When In ad-cluster of 6 atoms on Ir(111) (lowest form found, unreacted with the surface) is calculated with r2SCAN+rVV10 (remark: this method missed its lab check; a larger cell may hold a lower, longer shape), the energy released per atom when isolated adatoms aggregate into the cluster (positive if exothermic) is 0.10 eV, the energy required to detach a single atom from the cluster onto the bare surface as an isolated adatom is 0.15 eV, the cohesive energy per atom of the adsorbed cluster, including its bonding to the surface, vs. free atoms (positive = bound) is 3.77 eV, the energy required to break up into separate 4- and 2-atom clusters on the surface is 0.22 eV and the energy required to break up into separate 3- and 3-atom clusters on the surface is 0.20 eV.

When an O atom (bonded to 4 In; 3.98 Å from the defect) at interstitial H (charge -1; as a hydroxyl; nearest metals In at 2.6 Å, In at 2.7 Å, Ga at 2.7 Å, In at 2.8 Å and In at 3.0 Å) in a-InGaZnO (In:Ga:Zn = 2:1:2) is calculated with r²SCAN (remark: such values missed their lab check; a learned potential made the glass; it may ionize in a larger cell; metals trap two of the electrons, and in HSE06 such forms are almost never as stable as charge +1; includes a lasting rearrangement of the glass), the C_Q(¹⁷O) is -2.40 MHz and the electric-field-gradient (EFG) asymmetry η is 0.71.

When the etch reaction ScF3(s) + 3 NH3(g) → Sc(NH2)3(g) + 3 HF(g) of bulk ScF3 (space group Pm-3m) is calculated with HSE06-D3(BJ)//r2SCAN+rVV10 (remark: only r2SCAN+rVV10 has a lab check's verdict), the overall reaction energy per atom removed is 7.66 eV.

When the surface reaction Hf(NH)Br3(ads) → Hf(HBr)NBr2(ads) on HfN(100) with Hf/N termination is calculated with RPBE//rev-vdW-DF2 (remark: the top lies below the separated reactants or products), the Ea from the adsorbed reactant is 2.96 eV.

When Pt incorporated on the Ga sublattice (Pt_Ga) in CuAu-I ordered In0.5Ga0.5As (an ordered alloy, in its lowest form at each charge) is calculated with HSE (remark: the spin is unsure; not checked against measurements), the ΔEf (q = +1, EF = E_VBM) at a hydrostatic volume change ΔV/V0 = -1.5% is -14 meV, the ΔEf (q = +1, EF = E_VBM) at a hydrostatic volume change ΔV/V0 = +1.5% is 12 meV, the formation energy at -2% (001) biaxial strain relative to the unstrained crystal, charge state +1, Fermi level at the valence band maximum is 183 meV, the formation energy at +2% (001) biaxial strain relative to the unstrained crystal, charge state +1, Fermi level at the valence band maximum is -139 meV, the formation energy at -1% strain under uniaxial stress along [100] (tetragonal axes) relative to the unstrained crystal, charge state +1, energetically most favourable orientation, Fermi level at the valence band maximum is 17 meV and the formation energy at +1% strain under uniaxial stress along [100] (tetragonal axes) relative to the unstrained crystal, charge state +1, energetically most favourable orientation, Fermi level at the valence band maximum is -67 meV.

When an O atom (bonded to 3 In; 2.18 Å from the defect) at an O vacancy (charge +2; the missing O was bonded to 2 In, 1 Ga and 1 Zn; nearest metals In at 2.1 Å, Ga at 2.2 Å, In at 2.3 Å, Zn at 2.6 Å and In at 3.2 Å) in a-InGaZnO (In:Ga:Zn = 2:3:1) is calculated with r²SCAN (remark: not checked against measurements; a learned potential made the glass; without the cell's charged background, about 0.2 eV higher per unit of positive charge; with the core hole its sign may differ), the ΔEB(O 1s, initial state) with respect to the pristine-film O average is 0.27 eV and the initial-state chemical shift of the O 1s XPS binding energy from the same atom's defect-free value is 0.18 eV.

We ran r2SCAN+rVV10 on Pd incorporated on the In sublattice (Pd_In) in zinc-blende indium(III) antimonide (remark: the spin is unsure) and found that its number of unpaired electrons in the 0 charge state is 1 and its local magnetic moment on the Pd atom in charge state 0, within its PAW sphere is 0.23 μB.

When a gain peak (mostly the rock of CH3 bonded to N) in the infrared difference spectrum (after less before, reacting groups only, field normal to the surface, 20 cm-1 line width) of the step SiMe3(NMe2) → SiMe3* + NMe2* on O/W(110) (2×1), 0.5 ML in threefold hollow sites (1.1 nm² cell) is calculated with r2SCAN+rVV10 (remark: not checked against measurements; the product may have lower forms), the IR intensity gain per cell, expressed as a single line of equal peak height is 2.4 km/mol.

We ran rev-vdW-DF2 on the reaction SiHCl3* → SiHCl2* + Cl* on Si-terminated CoSi2(111) precovered with 3.6 CO per nm² (1.12 nm² cell) (remark: this method missed its lab check on clean surfaces' barriers) and found that its Ea from the adsorbed reactant is 1.27 eV, its activation barrier for the back reaction starting from separately adsorbed products is 1.67 eV, its apparent activation energy relative to the gas-phase reactant is 0.80 eV and its ΔETS relative to the clean surface (gas-phase reference for both) is 0.17 eV.

We ran r²SCAN on brittle cleavage parallel to the (100) crystallographic plane of cubic germanium (Ge) (space group Fd-3m) (cut between atomic planes 1.42 Å apart) and found that its unrelaxed separation energy at an opening displacement of 0.15 Å is 0.081 J/m², its unrelaxed separation energy at an opening displacement of 0.3 Å is 0.296 J/m², its unrelaxed separation energy at an opening displacement of 0.45 Å is 0.607 J/m², its unrelaxed separation energy at an opening displacement of 0.6 Å is 0.965 J/m², its unrelaxed separation energy at an opening displacement of 0.8 Å is 1.433 J/m² and its unrelaxed separation energy at an opening displacement of 1.05 Å is 1.965 J/m².

We ran r2SCAN+rVV10 on H adsorbed on clean GaAs(110), coverage 13.3 nm⁻² (1.35 nm² cell) (remark: a rebuilt layer, which a real surface needn't reach; from a provisional projection) and found that its ICOHP(H-Ga), mean for added H bonded to 1 Ga is -5.79 eV and its mean ICOBI per H–Ga bond, added H with 1 Ga neighbors is 0.91.

We ran r2SCAN+rVV10//rev-vdW-DF2 on the reaction SiH3CH3* → CH3* + SiH3* on Si-terminated PtSi(011) (axes b < a < c) precovered with 15.8 Si per nm² (1.58 nm² cell) (remark: not checked against measurements; the surface itself rearranges; the layer rearranges into a lower form than its reference; the search may have missed a lower arrangement of the layer) and found that its reaction energy E_rxn, non-interacting separate adsorbates is -1.25 eV.